Simulation summary

crystal & space group & case & functional & remark & result \\
\hline
MgGa$_{2}$GeN$_{4}$ & I$\bar{4}$2m & (100) facet, 6.9 Å thick film & r2SCAN+SOC & - & conduction band minimum below the vacuum level 5.84 eV \\
Cu2HgGeTe4 & Pmn21 & - & PET-OMAD-S+D3(BJ) (machine-learned potential) & - & V/N 27.1 A^3/atom \\
HfNbCSn & P$\bar{3}$m1 & (11$\bar{2}$0) facet, 8.2 Å thick film & MACE-MPA-0 (machine-learned potential) & - & surface energy σ 1.89 J m-2 \\
La2Pd2PAsO2 & P4mm & neutral As-on-P antisite, 32-atom cell & r2SCAN+D3(BJ)+SOC & - & N(E) within ~0.4 eV of E$_{F}$ 0.380 states/eV per atom \\
In$_{6}$AlAs$_{4}$Sb$_{3}$ & R3m & neutral In-site vacancy (site 1 of 6), supercell size: 42 atoms & DFT-HSE06 & - & calculated occupied-unoccupied gap 0.000 eV \\
Li2PdTeO6 & R3 & Br substituting for Te, 1 in 4 & DD-r2SCANH & doubtful & calculated largest gap near E$_{F}$ 2.427 eV \\
ZrRuAl & Cmcm & (100) facet, 6.1 Å thick film & DFT-HSE06 & - & N(E) within ~0.2 eV of E$_{F}$ 0.458 states/eV per atom \\
NaPSe$_{3}$ & P$\bar{1}$ & - & DFT-PBEsol & - & isotropic shear modulus μ (Hill approximation) 5.15 GPa; Young's modulus (Voigt–Reuss–Hill average) 14.07 GPa; ν (Hill average) 0.365; longitudinal wave velocity of the polycrystalline aggregate 2.515 km s⁻¹; isotropic aggregate V$_{S}$ 1.159 km s⁻¹ \\
MgLaCuGa$_{2}$ & I$\bar{4}$m2 & (100) facet, 8.5 Å thick film & DFT-HSE06 & doubtful: it includes the strain energy of another functional's geometry & surface energy σ 1.14 J m-2 \\
MgLaCu2Ga2 & P-3m1 & (11-20) surface, 8.5 Å film & r2SCAN+SOC & - & calculated band-gap energy 0.00 eV \\
Sb$_{2}$SSe$_{2}$ & Cm & - & vdW-DF-cx & - & V/N 25.6 A^3/atom \\
Cs2LiFeCl6 & Fm-3m & - & MS-PBEl & not the ground state; doubtful: it includes the strain energy of another functional's geometry & E$_{form}$ -1.50 eV per atom \\
TlScGeBr₆ & P312 & substitutional indium impurity at the thallium site, 1 out of 6 & DFT-HSE06 & - & calculated largest gap near E$_{F}$ 3.468 eV; calculated occupied-unoccupied gap 3.468 eV \\
Fe$_{2}$Pt$_{5}$Ni$_{3}$ & P4/mmm & - & HISS & - & N(E) within ~0.2 eV of E$_{F}$ 0.304 states/eV per atom; spin polarisation in the vicinity of the Fermi level -34.11 %; highest spin magnetic moment among all atomic sites 3.467 Bohr magnetons \\
Rb$_{2}$MoBr$_{5}$I & I4mm & - & DFT-r2SCAN & - & N(E) within ~0.4 eV of E$_{F}$ 0.311 states/eV per atom; spin polarisation in the vicinity of the Fermi level 95.91 %; highest spin magnetic moment among all atomic sites 1.629 Bohr magnetons \\
Sn$_{2}$PtSe$_{6}$ & R$\bar{3}$ & - & GLLB-SC & - & harmonic mean of the directional hole effective masses 0.394 m0 \\
CaIrInGa$_{2}$Al & Pmma & - & DFT-r2SCAN & - & E$_{form}$ -0.56 eV per atom \\
IrNiSi & P4/nmm & - & DFT-HSE06 & - & calculated band-gap energy 0.00 eV \\
K$_{8}$Na$_{3}$LiP$_{4}$ & Imm2 & - & DFT (LDA) & doubtful: it includes the strain energy of another functional's geometry & E$_{form}$ -0.40 eV per atom \\
SnGe & Cm & substitutional P on the Ge site (next to 2 Ge and 2 Sn), 1 out of 18 & DFT-HSE06 & - & substitution energy 0.47 eV \\
CuInTeS & Cc & - & optPBE-vdW & - & E$_{form}$ -0.40 eV per atom \\
ZrTiC$_{2}$ & R$\bar{3}$m & (11$\bar{2}$0) facet, 9.5 Å thick film & DFT-HSE06 & - & work function φ 3.46 eV \\
Sn$_{6}$Ge$_{5}$Si & P3m1 & - & SCAN & - & N(E) within ~0.4 eV of E$_{F}$ 0.179 states/eV per atom \\
Au$_{4}$Ag$_{7}$Sb & C2/m & - & MS1 & - & N(E) within ~0.4 eV of E$_{F}$ 0.261 states/eV per atom \\